compound & case & functional & remark & Gibbs free energy at 25 °C of adduct intermediate Int1 referenced to the infinitely separated reactants [kJ mol⁻¹] & ΔG of TS2 vs. separated reactants (Si–F formation, 25 °C) [kJ mol⁻¹] & ΔG of the second intermediate vs. separated reactants (adduct, 25 °C) [kJ mol⁻¹] & Gibbs energy of the third transition state relative to the separated reactants (Si-C breaks and 3 H transfers, 25 °C) [kJ/mol] & free energy of the product complex with respect to the isolated reactants at 25 °C [kJ mol⁻¹] \\
\hline
Si-C scission of SiF3-CH2NH2 by HF2⁻ in water, modelling a low-k film before or after plasma exposure & 3 further explicit waters, etchant at 1 mol/L, associative path & PBE0-D3(BJ)/SMD//B3LYP-D4 & this method missed its lab check & -61.1 & -30.6 & -65.4 & 51.7 & -161.8 \\